MoTiGe4 [P6222] by r2SCAN meta-GGA -> mass density 7.83 g cm⁻³, energy above the convex hull of competing phases 55 meV per atom, crystal binding energy relative to isolated atoms 4.54 eV/atom, electronic DOS g(EF) 0.46 per eV per atom
SnMgSb2 [I-42d] by r²SCAN+rVV10 -> mass density 4.68 g cm⁻³, energy above the convex hull of competing phases 22 meV per atom, crystal binding energy relative to isolated atoms 2.91 eV/atom